AsS5F [P1] by r2SCAN + spin-orbit coupling → spin splitting ΔE_VB 0.00 meV, valence-band spin-splitting coefficient α 0.12 eV Å, spin-orbit-induced spin splitting in the conduction band 0.00 meV